Compound; Symmetry; System; Theory; Remark; Result
rhombohedral Li₂SiSO₆; #146; -; DFT-LDA; -; electron band mass 1.07 mₑ
cubic antiperovskite Ca₃GeO; #221; +3% equibiaxial strain in (001); r2SCAN meta-GGA; -; "589 nm reflectivity 35.75 %; real part of the complex refractive index at 589 nm 3.331; imaginary part of the refractive index at 589 nm 1.407; real part of the complex refractive index at 193 nm 1.153; imaginary part of the refractive index at 193 nm 1.534"
triclinic PdNiCo₂Fe; #2; ordered P1̄ structure with 80% unlike-atom pairs; MS1; doubtful: it includes the strain energy of another functional's geometry; ΔE_f -0.05 eV/atom
HfZr3Ti4Ge4; Amm2; -1.2% biaxial strain in the (010) plane; DFT (PBEsol); -; "average DOS within approximately ±0.4 eV of the Fermi level 0.893 states/eV per atom; strain energy E_s 5.408 meV/atom; half-trace of the in-plane stress tensor (compression negative) -3.799 GPa"
monoclinic HfZrSr₂O₆; #14; -; DFT (PBEsol); doubtful; hole eff. mass (directional harmonic avg.) 3.448 mₑ
orthorhombic iron tetraboride; -; +3% equibiaxial strain in (001); PET-OMat-S (machine-learned potential); -; "strain energy E_s 20.54 meV/atom; half-trace of the in-plane stress tensor (compression negative) 13.29 GPa"
rhombohedral BiSbTe₃; #160; -; rVV10; -; V/N 35.1 A^3/atom
AlGaTe2; Cm; -3% biaxial strain in the (001) plane; HSE06+D3; -; "a-axis length 6.872 angstrom; lattice constant b 11.90 angstrom; cell length c 9.078 angstrom; volumetric mass density 4.880 g/cc; average distance from each atom to its closest neighbor 2.549 angstrom; smallest first-neighbour distance of gallium 2.479 angstrom"